First-principles data

tetragonal MnSnN2 in I-42d, No. 122; r2SCAN; density ρ 5.99 g/cm3; formation energy ΔEcp relative to the most competing phases 126 meV atom⁻¹; cohesive energy of the solid 4.19 eV per atom
cubic magnesium iodide in Fd-3m, No. 227; HSE06 with spin-orbit coupling; difference between the direct and fundamental band gaps (HSE06+SOC) 0.00 eV; Eg(HSE06) − Eg(HSE06+SOC) 0.39 eV